| compound | case | theory | remark | net s spin on the atom (in its PAW sphere) [electrons] |
|---|---|---|---|---|
| a-InGaZnO4 | H atom (neighbours Zn at 1.53 Å (which has 2 O); nearest O at 2.53 and 2.85 Å) at an O vacancy holding one H (charge 0; as H on metal; the missing O was bonded to 1 Ga and 2 Zn; nearest metals Zn at 1.8 Å, Ga at 1.9 Å, Zn at 2.0 Å, Zn at 2.7 Å and Zn at 3.3 Å) | HSE06 on r2SCAN geometries | a learned potential made the glass; it may ionize in a larger cell; this form is never the stable one in HSE06 | 0.036 |